Relaxed structures from a DFT study of these cases:
- a C dangling bond (backed by three Si) with added Cl near the interface of Al2O3 on 4H-SiC(0001)
- a C dangling bond (backed by three Si) near the interface of Al2O3 on 4H-SiC(0001)

They can include metastable forms and reference structures, such as a clean host or a free molecule. Learned potentials proposed many of the starting structures, and made any amorphous part.

A periodic cell (Al50C75ClH3O81Si75), relaxed in r2SCAN:
285
Lattice="11.0974 0 0 -0.4268 11.0892 0 0.2194 0.2714 24.2736" pbc="T T T"
C 8.16 0.84 0.137
C 10.321 3.156 0.203
C 7.304 3.784 0.225
C 4.284 4.516 0.179
C 6.426 6.736 0.182
C 5.556 9.698 0.248
C 0.004 0.133 0.318
C 3.421 7.636 0.339
C 0.404 8.355 0.271
C 8.583 8.97 0.347
C 5.17 1.588 0.354
C 2.228 2.427 0.363
C 1.298 5.333 0.362
C 2.589 10.593 0.364
C 9.419 6.047 0.674
Si 6.469 0.323 0.832
Si 0.465 1.907 0.828
Si 8.601 2.568 0.795
Si 7.658 5.508 0.829
Si 4.707 6.268 0.771
Si 6.823 8.472 0.844
Si 5.595 3.335 0.863
Si 1.679 7.124 0.852
Si 8.953 10.752 0.919
Si 3.489 1.171 1.035
Si 2.642 4.138 0.999
Si 9.881 7.814 1.016
Si 3.897 9.315 0.974
Si 0.882 10.017 0.964
Si 10.724 4.784 1.054
C 8.603 2.582 2.729
C 4.72 6.298 2.717
C 6.461 0.365 2.758
C 0.49 1.853 2.751
C 5.602 3.339 2.767
C 7.748 5.549 2.78
C 1.745 7.046 2.772
C 6.876 8.492 2.758
C 3.881 9.29 2.844
C 0.91 10.008 2.833
C 8.999 10.722 2.802
C 3.473 1.143 2.874
C 2.62 4.091 2.852
C 10.728 4.803 2.903
C 9.875 7.765 2.887
Si 1.759 0.636 3.45
Si 9.869 1.363 3.405
Si 6.891 2.091 3.382
Si 9 4.291 3.43
Si 5.996 5.063 3.384
Si 3.035 5.827 3.424
Si 8.144 7.276 3.429
Si 5.163 8.018 3.399
Si 2.185 8.764 3.448
Si 7.293 10.222 3.414
Si 3.912 2.864 3.463
Si 0.923 3.557 3.459
Si 0.069 6.543 3.478
Si 10.296 9.52 3.452
Si 4.339 10.989 3.458
C 1.758 0.621 5.332
C 9.873 1.36 5.305
C 6.885 2.093 5.288
C 3.904 2.846 5.34
C 0.911 3.563 5.339
C 9.007 4.306 5.319
C 6.026 5.064 5.287
C 3.039 5.805 5.319
C 8.157 7.268 5.318
C 5.17 8.009 5.301
C 2.183 8.747 5.336
C 10.296 9.494 5.332
C 7.303 10.22 5.308
C 4.325 10.975 5.337
C 0.06 6.529 5.351
Si 6.459 0.368 5.939
Si 8.582 2.58 5.939
Si 5.617 3.331 5.934
Si 7.73 5.545 5.939
Si 4.746 6.294 5.941
Si 6.872 8.501 5.943
Si 9.008 10.723 5.941
Si 3.469 1.114 5.955
Si 0.478 1.839 5.96
Si 2.62 4.074 5.955
Si 10.722 4.797 5.956
Si 1.766 7.025 5.972
Si 9.866 7.766 5.951
Si 3.896 9.243 5.953
Si 0.91 9.98 5.96
C 6.454 0.36 7.815
C 3.467 1.103 7.83
C 0.484 1.831 7.837
C 8.579 2.577 7.823
C 5.616 3.331 7.817
C 2.617 4.061 7.837
C 10.72 4.791 7.834
C 7.738 5.543 7.816
C 4.75 6.28 7.824
C 9.868 7.76 7.822
C 6.876 8.493 7.822
C 3.894 9.236 7.842
C 0.911 9.963 7.837
C 9.014 10.716 7.821
C 1.762 7.008 7.851
Si 5.181 1.598 8.441
Si 11.156 0.098 8.467
Si 8.15 0.847 8.455
Si 2.195 2.332 8.467
Si 10.289 3.056 8.453
Si 7.318 3.832 8.47
Si 4.33 4.554 8.458
Si 1.33 5.279 8.481
Si 9.443 6.039 8.464
Si 6.459 6.767 8.469
Si 3.47 7.509 8.481
Si 0.475 8.236 8.476
Si 8.581 8.986 8.46
Si 5.606 9.726 8.477
Si 2.612 10.469 8.481
C 8.134 0.832 10.342
C 5.18 1.602 10.306
C 10.279 3.033 10.325
C 4.331 4.541 10.348
C 9.455 6.044 10.332
C 6.462 6.756 10.345
C 8.576 8.983 10.332
C 2.202 2.328 10.367
C 7.327 3.841 10.378
C 1.326 5.253 10.38
C 3.461 7.502 10.375
C 0.477 8.214 10.361
C 5.604 9.72 10.37
C 2.61 10.47 10.38
C 10.735 11.163 10.352
Si 0.481 1.811 10.928
Si 8.567 2.549 10.911
Si 5.625 3.317 10.933
Si 9.003 10.696 10.932
Si 6.423 0.359 10.986
Si 3.49 1.109 10.969
Si 2.626 4.05 10.959
Si 10.685 4.767 10.967
Si 7.775 5.588 11.042
Si 4.765 6.273 10.969
Si 1.748 6.974 10.978
Si 9.853 7.762 10.985
Si 6.875 8.473 11.014
Si 3.902 9.229 10.978
Si 0.911 9.919 11.003
H 0.52 1.773 12.401
O 10.548 4.662 12.545
H 4.742 6.239 12.458
O 6.227 0.467 12.627
O 3.636 1.19 12.644
O 8.456 2.463 12.564
O 5.616 3.223 12.597
O 2.778 4.031 12.632
O 1.788 6.911 12.626
O 9.722 7.908 12.635
O 6.895 8.332 12.608
O 3.871 9.352 12.608
O 0.89 9.689 12.643
O 9.06 10.74 12.565
O 7.944 5.75 12.662
Al 4.28 10.889 13.486
Al 4.046 2.911 13.55
Al 8.054 7.412 13.581
Al 6.896 2.294 13.724
Al 9.362 4.03 13.685
Al 9.571 1.002 13.804
Al 1.91 8.414 13.752
Al 10.1 9.389 13.754
Al 2.539 5.353 13.981
O 10.341 2.567 14.164
O 10.448 11.054 14.472
O 7.965 0.997 14.618
O 5.128 1.918 14.626
O 7.725 3.717 14.565
O 2.675 10.044 14.617
O 3.936 4.342 14.725
O 2.798 7.005 14.735
O 8.628 8.871 14.654
O 0.399 8.68 14.812
O 2.01 1.578 14.939
Al 1.07 10.963 14.916
O 1.248 4.469 14.958
O 9.737 5.182 15.047
Al 0.706 2.72 15.119
O 5.112 10.525 15.149
O 7.585 6.759 15.237
Al 7.9 5.073 15.711
Al 6.698 11.147 15.797
Al 0.114 5.438 15.955
Al 3.809 9.552 16.04
Al 4.736 1.269 16.228
Al 8.071 8.313 16.268
Al 4.446 4.288 16.409
Al 2.895 7.104 16.506
O 0.979 6.801 16.646
O 4.583 7.979 16.571
O 10.939 2.27 16.672
O 6.224 4.282 16.73
Al 0.334 8.511 16.658
O 0.567 10.555 16.663
O 6.385 1.314 16.904
O 2.302 8.801 16.885
O 7.378 9.986 16.902
O 4.024 2.669 17.112
O 3.452 11.033 17.063
O 3.253 5.418 17.194
O 9.653 8.365 17.181
O 8.812 4.969 17.305
Al 0.231 0.827 17.585
O 0.304 4.59 17.551
Al 6.856 2.869 17.68
O 7.161 7.398 17.706
Al 10.002 3.488 17.758
Al 1.914 10.336 17.898
O 8.525 2.51 18.084
Al 5.38 7.702 18.194
Al 1.854 5.026 18.291
Al 8.453 6.353 18.346
O 1.828 0.97 18.432
Al 3.254 2.015 18.564
O 9.687 11.176 18.62
O 0.551 8.85 18.651
Al 7.083 10.248 18.677
O 5.5 9.486 18.826
O 3.696 7.577 19.005
Al 9.856 8.893 19.026
O 2.35 3.463 19.146
O 10.592 2.647 19.308
O 6.131 3.3 19.327
O 9.653 7.079 19.443
O 2.637 9.836 19.425
O 4.551 1.105 19.509
Al 9.167 1.404 19.45
O 5.543 6.284 19.508
Al 2.022 8.063 19.462
O 7.358 0.746 19.595
O 1.587 6.203 19.569
O 8.134 9.224 19.598
Al 4.242 10.4 19.631
O 8.066 5.252 19.737
Al 6.406 4.905 19.994
Al 0.992 2.884 20.151
Al 5.97 1.907 20.432
Al 4.237 6.932 20.622
Al 9.112 6.135 20.872
O 10.028 9.632 21.048
O 1.528 1.479 21.146
O 9.662 1.073 21.221
O 0.756 4.249 21.21
O 2.575 7.721 21.23
O 3.579 5.361 21.433
Al 1.813 5.833 21.354
Al 8.332 9.112 21.407
O 4.305 10.157 21.386
Al -0.201 11.266 21.395
O 4.525 2.521 21.616
O 8.043 7.31 21.658
O 5.444 7.776 21.742
O 1.139 9.896 21.724
O 7.25 2.264 21.8
O 6.398 4.978 21.841
O 9.242 4.667 22.048
Cl 10.921 7.009 21.969
O 7.076 10.276 21.995
Al 3.068 1.503 22.137
Al 2.755 9.402 22.058
Al 8.271 0.827 22.368
Al 7.671 3.869 22.539
Al 6.617 6.723 22.489
Al 4.106 4.087 22.571
Al 5.471 9.473 22.565
Al 10.91 4.277 22.707
Al 10.91 9.229 22.755
O 2.716 2.892 23.185
O 1.363 5.279 23.213
O 9.128 9.057 23.208
O 2.835 11.133 23.163
O 10.703 11.144 23.184
O 3.717 8.589 23.315
H 5.355 1.83 23.535

A periodic cell (Al50C75ClH3O81Si75, charge -2), relaxed in r2SCAN:
285
Lattice="11.0974 0 0 -0.4268 11.0892 0 0.2194 0.2714 24.2736" pbc="T T T"
C 8.139 0.803 0.159
C 7.314 3.762 0.211
C 4.254 4.474 0.222
C 6.472 6.69 0.199
C 3.393 7.578 0.217
C 8.712 8.977 0.24
C 5.568 9.653 0.178
C 0.028 0.231 0.292
C 2.609 10.545 0.289
C 5.157 1.557 0.361
C 10.349 3.065 0.352
C 1.374 5.256 0.392
C 9.463 6.03 0.405
C 0.437 8.216 0.355
C 2.196 2.361 0.545
Si 4.722 6.239 0.731
Si 6.896 8.435 0.741
Si 6.47 0.29 0.807
Si 8.593 2.53 0.822
Si 5.607 3.313 0.842
Si 7.79 5.496 0.833
Si 0.871 9.963 0.817
Si 10.69 4.809 0.898
Si 1.721 7.036 0.911
Si 3.91 9.246 0.884
Si 8.979 10.737 0.856
Si 9.88 7.665 0.99
Si 3.497 1.109 1.052
Si 0.46 1.891 1.075
Si 2.648 4.088 1.123
C 6.46 0.324 2.748
C 4.729 6.269 2.703
C 6.914 8.472 2.697
C 8.594 2.55 2.761
C 5.6 3.302 2.77
C 10.751 4.777 2.832
C 7.724 5.502 2.776
C 1.764 7.004 2.814
C 3.888 9.235 2.777
C 0.908 9.989 2.756
C 9.027 10.707 2.77
C 3.479 1.089 2.893
C 0.49 1.832 2.912
C 2.632 4.055 2.944
C 9.873 7.753 2.867
Si 5.19 7.982 3.342
Si 9.854 1.333 3.435
Si 6.888 2.061 3.375
Si 9.017 4.283 3.394
Si 6.026 5.032 3.373
Si 3.057 5.803 3.445
Si 0.053 6.504 3.442
Si 8.161 7.228 3.392
Si 2.181 8.735 3.4
Si 10.301 9.476 3.411
Si 7.318 10.191 3.37
Si 4.348 10.933 3.43
Si 1.764 0.586 3.467
Si 3.928 2.818 3.478
Si 0.903 3.567 3.499
C 9.868 1.326 5.333
C 6.885 2.057 5.295
C 9.019 4.277 5.311
C 6.022 5.025 5.294
C 3.055 5.776 5.34
C 0.063 6.499 5.339
C 8.159 7.238 5.303
C 5.184 7.978 5.273
C 2.191 8.723 5.311
C 10.31 9.473 5.317
C 7.319 10.187 5.287
C 4.335 10.928 5.325
C 1.77 0.578 5.351
C 3.912 2.801 5.36
C 0.916 3.544 5.376
Si 6.47 0.329 5.92
Si 3.482 1.069 5.949
Si 8.585 2.556 5.929
Si 5.622 3.3 5.931
Si 7.736 5.513 5.911
Si 4.763 6.26 5.928
Si 1.767 6.996 5.944
Si 9.872 7.738 5.918
Si 6.885 8.466 5.915
Si 3.905 9.203 5.925
Si 0.915 9.944 5.948
Si 9.019 10.688 5.929
Si 0.485 1.811 5.954
Si 2.629 4.042 5.956
Si 10.723 4.774 5.95
C 6.46 0.321 7.814
C 3.479 1.066 7.835
C 0.494 1.8 7.842
C 8.585 2.546 7.826
C 5.625 3.296 7.824
C 2.63 4.029 7.845
C 10.728 4.762 7.839
C 7.747 5.512 7.806
C 4.762 6.252 7.825
C 1.77 6.977 7.839
C 9.875 7.732 7.809
C 6.882 8.462 7.813
C 3.901 9.198 7.831
C 0.921 9.927 7.836
C 9.019 10.682 7.821
Si 8.155 0.814 8.446
Si 5.192 1.564 8.436
Si 10.296 3.026 8.445
Si 4.343 4.524 8.449
Si 9.45 6.01 8.442
Si 8.589 8.954 8.442
Si 10.736 11.155 8.449
Si 2.206 2.299 8.46
Si 7.327 3.804 8.455
Si 1.34 5.249 8.466
Si 6.473 6.734 8.454
Si 3.478 7.473 8.462
Si 0.484 8.201 8.457
Si 5.61 9.685 8.464
Si 2.623 10.433 8.467
C 8.134 0.799 10.349
C 5.191 1.569 10.312
C 10.286 3.002 10.328
C 4.343 4.509 10.347
C 9.469 6.015 10.314
C 6.479 6.721 10.342
C 8.587 8.954 10.324
C 10.743 11.133 10.336
C 2.214 2.297 10.371
C 7.336 3.814 10.367
C 1.341 5.222 10.375
C 3.469 7.462 10.365
C 0.495 8.18 10.353
C 5.601 9.673 10.376
C 2.622 10.439 10.379
Si 0.49 1.779 10.916
Si 8.568 2.523 10.9
Si 5.639 3.287 10.921
Si 10.701 4.742 10.948
Si 9.012 10.67 10.915
Si 6.42 0.312 10.989
Si 3.501 1.081 10.972
Si 2.64 4.02 10.952
Si 7.796 5.552 11.022
Si 4.779 6.24 10.955
Si 1.764 6.936 10.971
Si 9.871 7.731 10.953
Si 6.888 8.436 11.002
Si 3.895 9.181 10.971
Si 0.918 9.895 10.971
H 0.532 1.726 12.389
H 4.752 6.213 12.447
O 10.585 4.665 12.53
O 6.194 0.364 12.625
O 8.438 2.476 12.559
O 5.634 3.211 12.594
O 2.8 4.02 12.634
O 1.84 6.879 12.632
O 9.766 7.878 12.607
O 6.927 8.285 12.601
O 3.787 9.268 12.625
O 0.892 9.683 12.621
O 9.096 10.734 12.552
O 3.643 1.166 12.655
O 8.002 5.695 12.652
Al 8.129 7.387 13.534
Al 4.257 10.837 13.491
Al 4.063 2.923 13.552
Al 9.355 4.069 13.644
Al 6.917 2.354 13.749
Al 2.015 8.448 13.699
Al 10.183 9.4 13.687
Al 9.589 1.007 13.781
Al 2.559 5.389 13.949
O 10.344 2.586 14.111
O 10.481 11.069 14.458
O 7.974 1.02 14.593
O 5.158 1.953 14.629
O 7.742 3.751 14.588
O 8.707 8.878 14.583
O 2.718 10.089 14.624
O 3.96 4.381 14.733
O 2.861 7.037 14.741
O 0.475 8.699 14.775
O 2.012 1.607 14.938
O 1.27 4.499 14.935
Al 1.103 10.98 14.914
O 9.764 5.192 15.018
Al 0.702 2.752 15.07
O 7.628 6.772 15.196
O 5.123 10.518 15.168
Al 7.954 5.096 15.746
Al 6.688 11.218 15.79
Al 0.126 5.431 15.959
Al 8.082 8.369 16.146
Al 3.81 9.604 16.109
Al 4.747 1.329 16.229
Al 4.48 4.343 16.423
Al 2.857 7.111 16.507
O 10.9 2.291 16.605
O 0.97 6.822 16.628
Al 0.394 8.543 16.607
O 0.613 10.53 16.636
O 4.547 7.973 16.738
O 6.261 4.336 16.78
O 7.393 10 16.812
O 6.397 1.389 16.892
O 2.342 8.817 16.9
O 4.032 2.727 17.098
O 9.652 8.264 17.132
O 3.465 11.106 17.082
O 8.965 5.114 17.311
O 3.264 5.465 17.259
Al 0.268 0.849 17.474
O 0.385 4.547 17.529
O 7.24 7.509 17.597
Al 6.835 2.908 17.81
Al 10.043 3.499 17.775
Al 1.911 10.284 18.034
O 8.533 2.641 18.119
Al 8.763 6.678 18.142
Al 5.591 7.8 18.161
O 1.794 1.03 18.345
Al 1.902 4.928 18.35
O 9.73 11.078 18.419
Al 3.266 1.973 18.515
O 0.613 8.939 18.608
Al 7.117 10.228 18.599
O 5.489 9.507 18.806
Al 9.913 9.235 18.948
O 2.374 3.398 19.167
O 10.633 2.504 19.262
O 7.52 0.688 19.358
Al 9.207 1.273 19.386
O 6.1 3.597 19.406
O 10.034 7.238 19.368
O 4.664 1.321 19.496
O 5.177 6.603 19.483
O 8.195 9.234 19.53
O 7.926 5.919 19.566
O 2.709 10.258 19.55
O 1.452 5.972 19.671
Al 4.358 10.597 19.671
Al 6.356 5.295 19.939
Al 0.997 7.709 19.956
Al 1.047 2.66 20.117
Al 5.533 2.396 20.638
O 2.721 8.058 20.639
Al 9.055 6.686 20.686
O 10.317 9.455 20.748
O 1.576 1.232 21.042
Al 4.113 7.056 21.032
O 9.656 0.535 21.073
O 3.424 5.459 21.4
Al 8.57 9.489 21.362
O 4.464 10.214 21.382
O 0.772 3.766 21.474
Al 1.454 5.56 21.523
O 4.109 2.777 21.644
O 0.441 7.137 21.625
Al -0.128 11.021 21.577
O 6.601 5.154 21.733
O 8.137 7.715 21.71
O 6.813 2.207 21.82
O 5.547 7.832 21.837
Al 2.825 9.478 21.889
Cl 9.548 5.165 22.002
O 7.177 10.415 21.974
O 1.102 9.809 22.134
Al 2.909 1.534 22.223
O 9.124 2.671 22.199
Al 8.278 1.044 22.326
Al 7.645 3.729 22.512
Al 6.818 6.822 22.536
Al 5.693 9.591 22.478
Al 10.799 2.865 22.762
Al 3.553 4.289 22.761
Al 0.078 8.48 22.768
O 11.275 0.974 23.119
O 3.378 8.185 23.065
O 9.501 9.339 23.08
O 2.952 11.145 23.09
O 1.927 5.347 23.243
O 2.445 2.797 23.352
H 5.32 1.81 23.544

A periodic cell (Al50C75ClH3O81Si75, charge -1, net moment 1 μB), relaxed in r2SCAN:
285
Lattice="11.0974 0 0 -0.4268 11.0892 0 0.2194 0.2714 24.2736" pbc="T T T"
C 8.188 0.816 0.154
C 4.29 4.456 0.193
C 6.509 6.678 0.191
C 0.451 8.223 0.208
C 5.589 9.648 0.197
C 0.06 0.141 0.287
C 7.309 3.744 0.265
C 8.698 8.955 0.254
C 2.612 10.515 0.347
C 5.175 1.539 0.353
C 2.219 2.359 0.435
C 10.362 3.088 0.352
C 1.31 5.274 0.353
C 3.439 7.559 0.358
C 9.457 5.994 0.675
Si 6.504 0.287 0.805
Si 8.617 2.525 0.842
Si 4.757 6.217 0.762
Si 6.906 8.425 0.775
Si 5.61 3.287 0.88
Si 7.713 5.457 0.929
Si 1.713 7.033 0.894
Si 0.878 9.933 0.87
Si 9.005 10.721 0.865
Si 3.504 1.104 1.034
Si 0.476 1.853 0.965
Si 2.64 4.09 1.016
Si 9.922 7.733 0.992
Si 3.943 9.243 0.952
Si 10.745 4.752 1.067
C 6.474 0.319 2.746
C 4.746 6.247 2.718
C 6.917 8.458 2.716
C 0.505 1.817 2.844
C 8.604 2.541 2.773
C 5.6 3.289 2.788
C 7.722 5.489 2.826
C 1.751 6.992 2.801
C 3.903 9.236 2.821
C 0.916 9.952 2.779
C 9.032 10.69 2.776
C 3.48 1.087 2.873
C 2.623 4.052 2.87
C 10.741 4.76 2.919
C 9.89 7.739 2.864
Si 1.766 0.574 3.45
Si 9.873 1.321 3.425
Si 6.896 2.047 3.39
Si 9.008 4.258 3.448
Si 6.015 5.014 3.415
Si 3.053 5.785 3.428
Si 8.165 7.225 3.415
Si 5.197 7.969 3.369
Si 2.191 8.717 3.422
Si 10.305 9.469 3.433
Si 7.323 10.183 3.383
Si 4.357 10.938 3.442
Si 3.914 2.816 3.464
Si 0.922 3.533 3.494
Si 0.064 6.499 3.479
C 1.766 0.567 5.336
C 9.873 1.317 5.325
C 6.884 2.048 5.302
C 3.903 2.798 5.346
C 9.012 4.264 5.34
C 6.021 5.013 5.314
C 3.049 5.763 5.327
C 8.163 7.229 5.314
C 5.185 7.964 5.286
C 2.191 8.707 5.32
C 10.305 9.458 5.325
C 7.315 10.178 5.293
C 4.334 10.927 5.328
C 0.92 3.527 5.368
C 0.061 6.492 5.358
Si 6.467 0.321 5.93
Si 3.475 1.065 5.946
Si 8.583 2.541 5.944
Si 5.615 3.287 5.941
Si 7.732 5.503 5.938
Si 4.755 6.248 5.941
Si 9.87 7.728 5.941
Si 6.884 8.458 5.929
Si 3.905 9.195 5.932
Si 0.914 9.933 5.95
Si 9.016 10.68 5.934
Si 0.485 1.798 5.957
Si 2.626 4.032 5.96
Si 10.724 4.76 5.962
Si 1.768 6.983 5.958
C 6.453 0.313 7.816
C 3.47 1.06 7.827
C 0.486 1.792 7.839
C 8.576 2.537 7.835
C 5.615 3.286 7.828
C 2.622 4.021 7.845
C 10.722 4.752 7.845
C 7.738 5.503 7.823
C 4.752 6.24 7.831
C 1.765 6.966 7.844
C 9.868 7.723 7.821
C 6.876 8.452 7.821
C 3.896 9.189 7.829
C 0.913 9.919 7.832
C 9.012 10.674 7.82
Si 5.183 1.555 8.438
Si 10.728 11.147 8.448
Si 8.146 0.805 8.451
Si 2.197 2.291 8.46
Si 10.289 3.018 8.452
Si 7.314 3.793 8.473
Si 4.333 4.513 8.46
Si 1.333 5.24 8.475
Si 9.442 6.001 8.458
Si 6.462 6.725 8.467
Si 3.47 7.465 8.467
Si 0.477 8.193 8.463
Si 8.58 8.947 8.451
Si 5.602 9.679 8.469
Si 2.616 10.425 8.459
C 8.123 0.793 10.345
C 5.177 1.561 10.308
C 10.273 2.997 10.332
C 9.454 6.009 10.329
C 8.572 8.947 10.327
C 10.729 11.128 10.331
C 2.2 2.288 10.367
C 7.316 3.805 10.391
C 4.327 4.5 10.357
C 1.326 5.214 10.38
C 6.463 6.713 10.352
C 3.458 7.454 10.364
C 0.482 8.175 10.355
C 5.589 9.67 10.376
C 2.613 10.429 10.358
Si 0.477 1.772 10.915
Si 8.556 2.513 10.905
Si 5.613 3.273 10.949
Si 8.999 10.664 10.914
Si 6.409 0.31 10.987
Si 3.488 1.066 10.954
Si 2.623 4.01 10.958
Si 10.686 4.736 10.96
Si 7.78 5.549 11.042
Si 4.762 6.231 10.964
Si 1.751 6.931 10.97
Si 9.856 7.729 10.965
Si 6.87 8.432 11.004
Si 3.882 9.175 10.964
Si 0.911 9.894 10.957
H 0.51 1.725 12.389
O 10.561 4.662 12.543
H 4.728 6.204 12.457
O 9.07 10.734 12.548
O 6.194 0.385 12.624
O 3.619 1.132 12.628
O 8.433 2.445 12.565
O 5.576 3.17 12.62
O 2.76 4.003 12.638
O 1.825 6.877 12.629
O 9.741 7.89 12.615
O 6.891 8.285 12.601
O 3.775 9.26 12.612
O 0.902 9.708 12.6
O 7.985 5.704 12.673
Al 4.252 10.833 13.488
Al 3.957 2.838 13.586
Al 8.095 7.417 13.552
Al 6.879 2.313 13.728
Al 9.325 4.077 13.657
Al 2.001 8.468 13.67
Al 10.149 9.422 13.689
Al 9.564 1.03 13.763
Al 2.56 5.396 13.936
O 10.315 2.606 14.141
O 10.49 11.11 14.409
O 7.955 1.008 14.597
O 5.088 1.854 14.636
O 7.698 3.737 14.571
O 8.65 8.913 14.575
O 2.716 10.13 14.584
O 3.918 4.334 14.739
O 2.886 7.049 14.719
O 0.453 8.704 14.72
O 2.063 1.698 14.801
Al 1.122 11.061 14.821
O 1.25 4.541 14.934
Al 0.715 2.796 15.026
O 9.726 5.189 15.056
O 5.156 10.388 15.101
O 7.616 6.796 15.231
Al 7.897 5.092 15.717
Al 6.658 11.151 15.742
Al 0.11 5.468 15.949
Al 3.826 9.554 16.044
Al 8.122 8.388 16.186
Al 4.714 1.327 16.274
Al 4.426 4.331 16.424
Al 2.823 7.11 16.481
Al 0.365 8.596 16.533
O 11.029 2.348 16.612
O 0.942 6.86 16.591
O 0.659 10.644 16.552
O 6.21 4.312 16.755
O 4.521 7.946 16.815
O 2.299 8.822 16.781
O 6.38 1.34 16.878
O 7.302 9.978 16.859
O 9.7 8.576 17.018
O 3.499 11.034 17.044
O 4.008 2.715 17.15
O 3.228 5.468 17.232
O 8.812 4.983 17.317
Al 0.302 0.884 17.499
O 0.299 4.667 17.588
Al 6.868 2.887 17.719
Al 10.038 3.493 17.726
O 7.271 7.423 17.687
Al 1.929 10.309 17.868
O 8.559 2.528 18.011
Al 5.614 7.75 18.199
Al 8.585 6.413 18.304
O 1.866 0.967 18.392
Al 1.852 5.074 18.361
O 9.705 11.153 18.404
Al 3.232 2.051 18.599
O 0.556 9.062 18.578
Al 7.015 10.337 18.619
Al 9.841 9.21 18.825
O 5.495 9.441 18.886
O 10.625 2.551 19.216
O 2.313 3.486 19.171
O 9.812 7.328 19.155
O 2.727 9.729 19.317
Al 9.188 1.332 19.354
O 6.187 3.458 19.375
O 7.342 0.828 19.458
O 4.55 1.134 19.488
O 5.315 6.479 19.549
O 8.157 9.415 19.511
O 1.694 6.3 19.604
Al 4.247 10.418 19.666
O 8.161 5.605 19.816
Al 1.534 8.264 19.909
Al 6.494 5.125 19.995
Al 0.97 2.804 20.139
Al 5.829 2.036 20.469
Al 9.482 6.753 20.742
O 10.203 9.536 20.849
O 9.684 0.755 21.032
O 1.571 1.367 21.029
O 2.945 7.973 20.96
Al 4.31 6.926 21.078
O 0.623 4.119 21.244
Al 8.478 9.447 21.321
O 0.212 7.211 21.392
O 4.431 10.233 21.412
Al 1.528 5.78 21.451
O 8.177 7.669 21.539
Al -0.146 11.129 21.479
O 4.32 2.603 21.569
O 3.436 5.431 21.589
O 1.241 9.699 21.683
O 6.532 5.097 21.804
O 6.918 2.161 21.862
O 5.629 7.852 21.873
O 7.205 10.47 21.981
Al 2.931 9.43 22.147
Al 2.963 1.499 22.169
O 9.171 2.941 22.189
Al 8.436 1.15 22.34
Al 6.921 6.82 22.501
Al 0.004 8.641 22.542
Al 5.733 9.631 22.491
Al 7.583 3.717 22.573
Al 3.922 4.076 22.644
Cl 9.417 5.556 22.555
Al 10.716 3.707 22.71
O 0.281 0.636 23.133
O 9.401 9.24 23.101
O 2.859 11.084 23.123
O 2.571 2.859 23.23
O 1.249 5.354 23.208
O 3.514 8.2 23.247
H 5.363 1.799 23.534
